Calculated properties

r2SCAN+D3(BJ)-ATM gives Cu2PdHf2(100) surface (P4/mbm, tetragonal) (6.8 Å thick) a density of states within about 0.2 eV of the Fermi level of 0.822 states/eV per atom.